Computed values

Q: What does PBEsol give for Cd substituting for K in KNbO3 (Amm2) (1 in 6)?
A: The substitutional energy is 3.24 eV.

Task: estimate the HSE06 result for Pb substituting for Al (site 4 of 5) in La2AgAl7 (P4mm) (1 in 28).
Answer: substitutional energy 1.09 eV

Task: estimate the PBEsol result for a Cl-on-S substitution (Cl_{S}) in Y₆PtTe₃S₂ (#12) (substituted fraction x = 1/8).
Answer: substitutional energy 1.33 eV

Q: What does r2SCAN+D3(BJ) give for a H-on-O substitution (H_{O}) in paratellurite (TeO₂) (substituted fraction x = 1/16) (remark: doubtful: it includes the strain energy of another functional's geometry)?
A: The substitutional energy is 3.54 eV.

Q: What does MS0 give for a Lu-on-In substitution (Lu_{In}) (site 1 of 2) in bixbyite In₂O₃ (#206) (substituted fraction x = 1/16) (remark: doubtful: it includes the strain energy of another functional's geometry)?
A: The substitutional energy is -4.73 eV.

Q: What does rVV10 give for a Bi-on-Te substitution (Bi_{Te}) (site 1 of 2) in NbW₃Se₆Te₂ (#156) (substituted fraction x = 1/6)?
A: The substitutional energy is 1.47 eV.

Q: What does PET-OMat-S (machine-learned potential) give for an Au-on-Pd substitution (Au_{Pd}) in Ca₂PdNi₃As₄ (calcium palladium nickel arsenide) (#115) (substituted fraction x = 1/4)?
A: The substitutional energy is 0.80 eV.

Task: estimate the HSE06+D3(BJ) result for a Pb-on-Si substitution (Pb_{Si}) in 1T-SiTe₂ (substituted fraction x = 1/9) (remark: doubtful: it includes the strain energy of another functional's geometry).
Answer: substitutional energy 0.53 eV

Task: estimate the PBEsol+D3(BJ) result for a Hg-on-Zn substitution (Hg_{Zn}) in ZnGa₂SSe₃ (#1) (substituted fraction x = 1/5) (remark: doubtful: it includes the strain energy of another functional's geometry).
Answer: substitutional energy 0.73 eV

Task: estimate the HSE06 result for a Te-on-As substitution (Te_{As}) in K₄BeAs₂ (potassium beryllium arsenide) (#166) (substituted fraction x = 1/8) (remark: doubtful: it includes the strain energy of another functional's geometry).
Answer: substitutional energy 0.11 eV

Q: What does PBEsol give for a W-on-In substitution (W_{In}) in InN (indium nitride) (substituted fraction x = 1/18)?
A: The substitutional energy is 0.67 eV.

Task: estimate the vdW-DF3-opt2 result for a S-on-Se substitution (S_{Se}) (site 4 of 10) in Nb₃Se₅ (niobium selenide) (#1) (substituted fraction x = 1/30) (remark: doubtful: it includes the strain energy of another functional's geometry).
Answer: substitutional energy -0.61 eV

Task: estimate the HSE06 result for a Ge-on-C substitution (Ge_{C}) in Nb₂C (niobium carbide) (#164) (substituted fraction x = 1/9).
Answer: substitutional energy 4.28 eV

Q: What does r2SCAN+SOC give for a Ta-on-Zr substitution (Ta_{Zr}) in Zr-Rh-Zn-In compound ZrRhZnIn (#216) (substituted fraction x = 1/8)?
A: The substitutional energy is 1.11 eV.

Q: What does r2SCAN give for an Y-on-Sr substitution (Y_{Sr}) in SrO₂ (strontium oxide) (#63) (substituted fraction x = 1/12)?
A: The substitutional energy is -1.93 eV.

Task: estimate the r2SCAN result for a Ba-on-Cs substitution (Ba_{Cs}) in ordered Cs₀.₅Rb₀.₅H (#123) (substituted fraction x = 1/8).
Answer: substitutional energy 0.86 eV

Task: estimate the HSE06 result for a Sr-on-K substitution (Sr_{K}) in cubic K₂MnF₆ (substituted fraction x = 1/8) (remark: doubtful: it includes the strain energy of another functional's geometry).
Answer: substitutional energy -2.33 eV

Q: What does vdW-DF2 give for an Al-on-In substitution (Al_{In}) (site 2 of 4) in ordered BaIn₂.₅Ga₁.₅ (#21) (substituted fraction x = 1/15) (remark: doubtful: it includes the strain energy of another functional's geometry)?
A: The substitutional energy is 0.07 eV.

Task: estimate the PBEsol result for a Cu-on-Ir substitution (Cu_{Ir}) in rutile IrO₂ (substituted fraction x = 1/16) (remark: doubtful).
Answer: substitutional energy 0.91 eV

Task: estimate the PET-OMAD-S (machine-learned potential) result for a Se-on-Te substitution (Se_{Te}) (next to 3 Cd and 1 Zn) in Cd₅ZnTe₆ (cadmium zinc telluride) (#23) (substituted fraction x = 1/12).
Answer: substitutional energy -0.30 eV

Task: estimate the N12 result for a vanadium-on-Mo substitution (site 1 of 3) in ordered W₀.₂₅Mo₀.₇₅S₀.₂₅Se₁.₇₅ (#156) (substituted fraction x = 1/12) (remark: doubtful: it includes the strain energy of another functional's geometry).
Answer: substitutional energy 0.27 eV

Task: estimate the PBEsol result for a Ni-on-Rh substitution (Ni_{Rh}) in Ir-Rh-Zn-Al compound IrRhZnAl (#216) (substituted fraction x = 1/8) (remark: doubtful).
Answer: substitutional energy 0.50 eV

Task: estimate the HSE06 result for a Ga-on-In substitution (Ga_{In}) in InSeS (#14) (substituted fraction x = 1/8) (remark: doubtful: it includes the strain energy of another functional's geometry).
Answer: substitutional energy 0.06 eV

Task: estimate the PET-OMat-S (machine-learned potential) result for a Ta-on-Sc substitution (Ta_{Sc}) in Sc-Ru-Ga compound ScRuGa₅ (#123) (substituted fraction x = 1/4).
Answer: substitutional energy 1.76 eV